Calculated properties

r2SCAN+D3(BJ)-ATM predicts that N substituting for C (4-fold site) in GeSi3C3Sn (space group Amm2) (1 in 12) has an energy of substitution of -1.45 eV. MACE-MPA-0 (machine-learned potential) predicts that In substituting for Al in TaIr3Al2 (space group P4/mmm) (1 in 8) has an energy of substitution of 2.50 eV. WC predicts that Hf substituting for Ta in TaVAl6 (space group P4/mmm) (1 in 4) (remark: doubtful: it includes the strain energy of another functional's geometry) has an energy of substitution of -0.21 eV. r2SCAN meta-GGA predicts that Cs incorporated on the Rb sublattice (Cs_Rb) (next to 4 Au and 2 Br) in tetragonal AuRb3Br2 (space group I4/mmm, #139) (1 in every 15 substituted) has an energy of substitution of -0.07 eV. r2SCAN+D4 predicts that In incorporated on the Hg sublattice (In_Hg) (site 1 of 3) in orthorhombic Hg5O4Br2 (space group Ibam, #72) (1 in every 20 substituted) has an energy of substitution of -2.59 eV. HSE06 hybrid DFT predicts that As incorporated on the P sublattice (As_P) in orthorhombic RbPS3 (space group Immm, #71) (1 in every 8 substituted) (remark: doubtful: it includes the strain energy of another functional's geometry) has an energy of substitution of 1.16 eV. DFT (PBEsol) predicts that As substituting for N (site 1 of 4) in Sr2TaN3 (space group C2/c) (1 in 12) has an energy of substitution of 1.83 eV. MS2 gives As incorporated on the P sublattice (As_P) (6-fold site) in hexagonal Fe6MgP4 (space group P-6m2, #187) (1 in every 12 substituted) (remark: doubtful: it includes the strain energy of another functional's geometry) an energy of substitution of 0.78 eV. BEEF-vdW gives Sn incorporated on the In sublattice (Sn_In) (4-fold site) in orthorhombic In2ScS4 (space group Imma, #74) (1 in every 8 substituted) (remark: doubtful: it includes the strain energy of another functional's geometry) an energy of substitution of -0.02 eV. PET-OMat-S (machine-learned potential) gives Fe incorporated on the Ir sublattice (Fe_Ir) (next to 8 Ir and 4 Rh) in tetragonal RhIr6V (space group P4/mmm, #123) (1 in every 24 substituted) an energy of substitution of 0.07 eV. MACE-MPA-0 (machine-learned potential) gives Ni incorporated on the Zn sublattice (Ni_Zn) (site 1 of 3) in orthorhombic SnZn4Ag3Sr2 (space group C222, #21) (1 in every 12 substituted) an energy of substitution of 0.79 eV. r2SCAN+D3(BJ)-ATM+SOC gives V substituting for Hf in Hf4SiP (space group P4/mcc) (1 in 16) (remark: doubtful: it includes the strain energy of another functional's geometry) an energy of substitution of 1.21 eV. r2SCAN meta-GGA gives bismuth replacing aluminum (site 1 of 2) in D022 Al$_3$Ta (1 in every 27 substituted) an energy of substitution of 3.77 eV. r2SCAN meta-GGA gives Al incorporated on the Cu sublattice (Al_Cu) in tetragonal CuO (space group I4/m, #87) (1 in every 16 substituted) an energy of substitution of -5.22 eV. DFT (PBEsol) gives Cu incorporated on the Rh sublattice (Cu_Rh) in tetragonal Rh4TiMg3 (space group P4/mmm, #123) (1 in every 16 substituted) an energy of substitution of 0.70 eV. SevenNet-l3i5 (machine-learned potential) predicts that F substituting for Cl (next to 1 Au) in Cs2CuAuCl6 (space group I4/mmm) (1 in 18) has an energy of substitution of -1.08 eV. r2SCAN+SOC predicts that Pb incorporated on the In sublattice (Pb_In) in tetragonal InPdCa2 (space group P4/mmm, #123) (1 in every 8 substituted) (remark: doubtful: it includes the strain energy of another functional's geometry) has an energy of substitution of -0.28 eV. DFT (PBEsol) predicts that Au incorporated on the Ir sublattice (Au_Ir) in cubic CoIrW6 (space group Pm-3, #200) (1 in every 4 substituted) has an energy of substitution of 1.49 eV. HSE06+D3(BJ) gives Sn incorporated on the S sublattice (Sn_S) in tetragonal GeS2 (space group P4_2/nmc, #137) (1 in every 16 substituted) (remark: doubtful: it includes the strain energy of another functional's geometry) an energy of substitution of 1.60 eV. r2SCAN meta-GGA predicts that Sr incorporated on the Rb sublattice (Sr_Rb) (site 2 of 2) in monoclinic SnThRb2S4 (space group P2/m, #10) (1 in every 8 substituted) has an energy of substitution of 0.16 eV. r2SCAN meta-GGA gives Hf incorporated on the Zr sublattice (Hf_Zr) in hexagonal Ni3ZrGe2 (space group P6_3/mmc, #194) (1 in every 6 substituted) an energy of substitution of 0.34 eV. DFT (PBEsol) gives Al incorporated on the Rh sublattice (Al_Rh) in tetragonal RhMn3N (space group P-4m2, #115) (1 in every 8 substituted) an energy of substitution of -0.25 eV. AM05 predicts that Fe incorporated on the Ir sublattice (Fe_Ir) in trigonal IrGe4 (space group P3_121, #152) (1 in every 6 substituted) (remark: doubtful: it includes the strain energy of another functional's geometry) has an energy of substitution of 0.79 eV. optB88-vdW gives Hf incorporated on the Zr sublattice (Hf_Zr) (6-fold site) in hexagonal AlZr3N2 (space group P6_3/mmc, #194) (1 in every 24 substituted) (remark: doubtful: it includes the strain energy of another functional's geometry) an energy of substitution of -0.04 eV.